Computed values

Crystal, System, Method, Remark, Result
gas-phase ion-pair formation e⁻ + Mo(CO)5(PMe3) → Mo(CO)4(PMe3)⁻ + CO⁺ + e⁻, -, B2GP-PLYP-D3(BJ)//ωB97X-D3(BJ), not checked against measurements, 0 K thermochemical threshold energy 14.43 eV
H2O adsorbed on amorphous SiO2 with 4.1 Si-CH3 per nm², "coverage 0.69 per nm², intact", r²SCAN+rVV10, "one small patch, and a learned potential made the glass", "shortest O-H···O hydrogen bond length, from the adsorbate's H to the acceptor 2.09 Å; largest change in d(O–H) from the free to the adsorbed molecule 0.004 Å"
"acetone adsorbed on bare CoSi2(111), ending in a Si-Co-Si trilayer", "coverage 0.91 per nm², intact", rev-vdW-DF2, a bond of the surface opens, length of the shortest adsorbate-to-surface O-Si bond 1.69 Å
the reaction MoO2Cl* → MoO2* + Cl* on Si-terminated Mo3Si(110), -, rev-vdW-DF2, this method puts whole depositions too far uphill, energy of reaction with all species adsorbed separately -0.09 eV